Simulation summary

1. NbCoNi2Al4 (space group P4/mmm): LDA (remark: doubtful: it includes the strain energy of another functional's geometry) E_f -0.48 eV atom⁻¹
2. Al₂Ti₂O₇ (space group #227): N12 electron band mass 0.45 mₑ
3. Co4Rh (space group I4/m): r2SCAN net magnetization 1.70 μB per atom
4. HfMnIrRh (space group #216): PET-OMat-S (machine-learned potential) VRH shear modulus G 55.94 GPa, Young's modulus (Voigt–Reuss–Hill average) 151.9 GPa, single-crystal elastic constant C11 212.3 GPa, single-crystal elastic constant C12 161.7 GPa, single-crystal elastic constant C44 94.39 GPa, νH 0.358